Formula	Case	Functional	Result
gaseous Y(NHtBu)3	-	PBE0-D3(BJ)	coordination bond length Y-N, central atom to ligand 2.157 angstrom; intrinsic atomic orbital charge on the central Y 1.25 e; net Bader charge on the Y center 2.10 e
gaseous Y(iPr-fmd)⁺	doublet, cation of: (N,N'-diisopropylformamidinato)yttrium	ωB97X-D3(BJ)	Y(center)–N(ligand) distance 2.178 angstrom; N–Y–N interatomic angle 63 degrees
gaseous Y(iPr-fmd)	name: (N,N'-diisopropylformamidinato)yttrium	ωB97X-D3(BJ)	Y(center)–N(ligand) distance 2.276 angstrom; N–Y–N interatomic angle 60 degrees